First-principles data

- cobalt nickel silicide (CoNiSi2) (space group Pmc21, orthorhombic), under biaxial strain of +3% in the (010) plane: GFN1-xTB (tight binding) strain energy per atom 14.42 meV/atom, average in-plane stress (σxx + σyy)/2 (tensile > 0) 5.174 GPa
- orthorhombic perovskite TiFeO3, (100)-plane biaxial strain: +2%, cell clamped out of plane: DFT-PBEsol (remark: not the ground state; doubtful) strain energy per atom 9.897 meV/atom
- tungsten diselenide, isolated sheet, ε_biax = +2% in plane: DFT-PBE strain energy per atom 10.80 meV/atom, mean in-plane stress (σxx + σyy)/2 (negative in compression) 2.620 N/m
- magnesium cobalt phosphide (MgCo6P4) (space group P-6m2, hexagonal), [0001] axis strained uniaxially by +2%: PET-OMAD-S (machine-learned potential) strain energy per atom 2.941 meV/atom, axial stress under uniaxial loading (tensile positive) 4.192 GPa